Simulation summary

SiPh(OMe)3 adsorbed on amorphous Al2O3 with 7.2 OH per nm², coverage 0.45 per nm², intact by r2SCAN+rVV10 (remark: one small patch, and a learned potential made the glass; the surface is metastable, as it has a lower form) → E_def,surf 0.62 eV, deformation energy of the adsorbate 0.28 eV, adsorbate-slab interaction energy, excluding deformation energies -2.57 eV, adsorption energy contribution from nonlocal vdW correlation -0.71 eV
SiH2(NMe2)2 adsorbed on hydroxylated monoclinic HfO2(-111), with 2.3 terminal OH and 2.3 bridging OH per nm², coverage 0.76 per nm², intact by r2SCAN+rVV10 (remark: a bond of the surface opens) → E_def,surf 1.29 eV, deformation energy of the adsorbate 1.69 eV, adsorbate-slab interaction energy, excluding deformation energies -4.50 eV, adsorption energy contribution from nonlocal vdW correlation -0.70 eV
tBuOH adsorbed on α-cristobalite SiO2(101) with 2.4 OSiMe3 and 2.4 OH per nm², coverage 0.61 per nm², intact by r2SCAN+rVV10 (remark: distant slab atoms move, so it may depend on the cell's size; one of several forms of this termination) → E_def,surf 0.26 eV, deformation energy of the adsorbate 0.02 eV, adsorbate-slab interaction energy, excluding deformation energies -0.96 eV, adsorption energy contribution from nonlocal vdW correlation -0.46 eV
atomic Cl adsorbed on Si(111), with one CH3 on each top Si atom, coverage 0.87 per nm² by r2SCAN+rVV10 (remark: the gap nearly closes, so it's sensitive to the cell and method) → E_def,surf 0.04 eV, adsorbate-slab interaction energy, excluding deformation energies -1.09 eV, adsorption energy contribution from nonlocal vdW correlation -0.07 eV, change in zero-point energy upon adsorption 0.01 eV